Calculations on YScInN3 [P3m1] with DFT (PBE) yield a lattice constant a of 3.355 Å, a lattice constant c of 8.042 Å, a density of 6.156 g/cm³, a mean distance to the nearest neighbour of 2.330 Å and a shortest distance between two atoms of 2.273 Å. Calculations on a two-dimensional (2D) nanosheet of 1T-CrTe2 (1 layer) with optB88-vdW yield a work function of 5.36 eV. With PBE+D3(BJ), we obtain for a two-dimensional (2D) nanosheet of InGaSSe [R3m, rhombohedral] (1 layer) (remark: doubtful) an electron affinity of 4.00 eV. Calculations on Cd3Mg3S4Se2 [P3m1, trigonal] with SevenNet-0 (machine-learned potential) yield a bulk modulus of 49 GPa. With RPBE, we obtain for Al_Si (site 3 of 5) in GeSi5N8 [Pm, monoclinic] (1 in 10) (remark: doubtful) a net spin moment of the cell of 0.472 μB and a largest spin moment on one atom of 0.151 μB. With DFT (PBEsol), we obtain for Ba2ZrHfO6 (barium zirconium hafnium oxide) [P4/mmm, tetragonal] a volume of 14.4 Å³ per atom. With SCAN, we obtain for Mg_Al in AlN (aluminum nitride) (1 in 18) (remark: doubtful: it includes the strain energy of another functional's geometry) a substitution energy of 3.64 eV. Calculations on neutral Sn_Si (next to 3 Ge and 1 Si) in Si2GeSn [P3m1, trigonal] (32-atom cell) with r2SCAN meta-GGA yield a density of states within about 0.4 eV of the Fermi level of 0.072 states/eV per atom. With HSE06@PBE, we obtain for a two-dimensional (2D) nanosheet of GeP [C2/m, monoclinic] (1 layer) an ionization potential of 5.96 eV. With PBE+D3(BJ), we obtain for a neutral S-on-Se antisite (site 4 of 4) in WMoS2Se2 [P1] (24-atom cell, from the pure elements) (remark: doubtful: it relaxed to a cell whose proportions differ from the given one's by over 8%) a defect formation energy of -0.55 eV. With DFT (PBEsol), we obtain for P substituting for C (next to 6 Zr) in Al4Zr3C6 [R-3m] (16.7% P) a lattice constant a of 3.371 Å, a lattice constant c of 50.73 Å, a mean distance from the doped site to its 6 nearest neighbours of 2.607 Å and a change in volume per atom of 6.548 %. Calculations on neutral Ne_i in Cs2SnI6 (cesium tin iodide) [Fm-3m, cubic] (36-atom cell, from the pure elements) with MACE-MPA-0 (machine-learned potential) yield a defect formation energy of 0.07 eV.